DFT results

crystal & symmetry & case & method & magnetic moment per atom [μ_B/atom] \\
\hline
FeCoNi2 & R3m & - & GGA-PBE & 1.43 \\
Ba$_4$AgV$_3$O$_{12}$ & Im$\bar{3}$m & - & r²SCAN & 0.00 \\
FePtB2 & I-4m2 & - & DFT-LDA & 0.17 \\
LaNi$_2$B & P6$_2$22 & - & GGA-PBE & 0.00 \\
FeO (iron(II) oxide) & Fm$\bar{3}$m & under biaxial strain of +1% in the (001) plane & GGA-PBE & 2.00 \\
Cr2Cl5 & C2/c & - & r²SCAN & 1.00 \\
GdOs$_2$B$_2$ & Fddd & - & PBE+U & 1.40 \\
FeMo$_2$ & P$\bar{3}$m1 & P$\bar{3}$m1 site ordering, fraction of unlike pairs = 42% & vdW-DF-cx & 0.71 \\